DFT results

HSE06-D3(BJ)//r2SCAN+rVV10 gives the etch step (*O)3Si(OH) + HF(g) → (*O)2SiF(OH) + *OH (HF breaking the Si-O back bond, with a neighbouring group of the surface as the proton's relay) on a-SiO₂ with a free-OH surface coverage of 1.4 groups/nm² (Si center with Si-O distances of 1.62, 1.63, 1.65 and 1.66 Å before reaction, 1.63 Å bond cleaved, 1.45 nm² simulation cell) (remark: not checked against measurements; one patch of a glass that a learned potential made; one site of one small amorphous model; the surface is metastable, as it has a lower form) an E_ads = E(surface + reactant) − E(surface) − E(reactant) of -0.36 eV. HSE06-D3(BJ)//r2SCAN+rVV10 with a ωB97M-V cluster correction gives the etch step (*Si)SiH(OH)2 + HF(g) → *SiH + SiHF(OH)2(g) (HF breaking the last Si-Si back bond) on Si(111) surface with each topmost Si atom bonded to one H atom (lateral cell size: 1.15 nm²) (remark: not checked against measurements) an E_ads = E(surface + reactant) − E(surface) − E(reactant) of -0.42 eV, an energy of reaction for infinitely separated reactants and products of -1.37 eV, a reaction energy ΔEr (free reactants to adsorbed products, desorption excluded) of -1.62 eV and an E_des of the gaseous product of 0.26 eV.